Computed values

We ran PBEsol at r2SCAN's lattice on interstitial H in zinc-blende GaAs [F-43m] (charge -1, C3v symmetry, local vibrational mode: the highest of 2, mainly a stretch of Ga-H) and found that its vibrational wavenumber in the harmonic approximation using a cell with 64 sites and a single k point is 1380 cm^-1.
When a free-standing HfO2 slab (parent phase: polar orthorhombic Pca21, orientation: (011), cation layers: 8) (1×2 slab, polar c axis, OH⁻ and H⁺ adsorbed on the positive and negative faces respectively, 3 of each per 74 Å² cell) is calculated with one-shot HSE06 on r2SCAN+rVV10 orbitals and geometries (remark: not checked against measurements; includes the effect of the field from its faces' net charge; it may have no barrier to the lower form; only metastable), the surface excess energy per unit area relative to the parent crystal and gaseous H2O at 0 K, averaged over both sides is 1.053 J/m² and the relative energy (references: bulk monoclinic P21/c and free H2O, 0 K) is 377.1 meV per cation.